Task: estimate the rev-vdW-DF2 result for InGa3Se3S in P3m1, No. 156.
Answer: formation energy -0.6 eV/atom

Task: estimate the PBE result for Ga4AsPSb2 in Pm, No. 6 (cell parameters taken from In4AsPSb2).
Answer: calculated band gap 0.0 eV

Task: estimate the r2SCAN+rVV10 result for ordered Hf0.75Zr0.25O2 in P-1, No. 2 (remark: doubtful).
Answer: orientationally averaged effective hole mass (harmonic average) 1.308 m₀

Task: estimate the rVV10 result for PbSi3C3Sn in P3m1 (+4.5% shear strain between [1-100] and [0001]).
Answer: mean distance to the closest neighbouring atom 2.081 Å, shortest C nearest-neighbour distance 1.914 Å and first-shell C bond distance (max.) 1.934 Å